| formula | space group | theory | formation energy [eV per atom] |
|---|---|---|---|
| Zr2TaRu6In3 | Cmmm | MACE-MPA-0 (machine-learned potential) | -0.35 |